{"formula": "Ni8Te", "sg": "No. 139", "xc": "r2SCAN+rVV10", "E_form [eV atom⁻¹]": 0.06}
{"formula": "Ca2BeP2", "sg": "No. 72", "xc": "GGA-PBE", "magnetic moment per atom [μ_B/atom]": 0.00}
{"formula": "K2AuAlAs2", "sg": "No. 84", "xc": "HSE", "calculated band gap Eg [eV]": 2.05}
{"formula": "Tl3Cu2Br5", "sg": "R32", "xc": "r2SCAN+rVV10", "calculated density [g/cm³]": 6.78, "energy relative to competing phases [meV/atom]": 60, "cohesive energy (E_coh) [eV atom⁻¹]": 2.93}